KMnS2 [C2/c] | RPBE+U | largest spin moment on one atom: 3.988 μB
Ge2Ir3PtSi2 [Pm] | SCAN (remark: doubtful: it includes the strain energy of another functional's geometry) | formation energy: -0.62 eV per atom
Bi2O3(0 0 1) surface [P-421c], 5.5 Å film | r²SCAN+rVV10 | calculated smallest direct gap: 2.904 eV [experiment: bulk Bi2O3 (β, tetragonal, P-421c): band gap 2.58 eV]
Hf5N5O2 [C2/m], neutral N vacancy (site 3 of 3), 36-atom cell, from the pure elements | optB88-vdW (remark: doubtful: it includes the strain energy of another functional's geometry) | formation energy: 4.56 eV